Computed values

Formula  Symmetry  System  Functional  Remark  Result
ScBi2AlO6  No. 146  -  DFT (PBE)  doubtful  m_h* (harmonic average over directions) 1.899 m₀
Li2GeS3  No. 9  [001]–[010] shear strain: +1.12%  PBE+D3(BJ)  -  m_h* (harmonic average over directions) 0.833 m₀
SnGe3Si2N8  No. 44  (001) in-plane biaxial strain of +2%  DFT (PBEsol)  -  m_h* (harmonic average over directions) 0.925 m₀; strain energy 8.352 meV/atom; average in-plane normal stress (+ tensile, − compressive) 6.977 GPa
CsCl-type TlI  -  -  MS2  doubtful  m_h* (harmonic average over directions) 0.342 m₀